[HSE06] La₃AgMn₄O₁₂ (space group P2): calculated energy gap for one spin direction = 3.63 eV
[HSE06] SrBiOsO6 (space group P-31c): calculated energy gap for one spin direction = 2.00 eV
[HSE06] Na₂CaLuF₈ (space group I4̄m2): calculated energy gap for one spin direction = 9.53 eV
[HSE06] Na₂FeOsO₆ (space group C2/m): calculated energy gap for one spin direction = 2.30 eV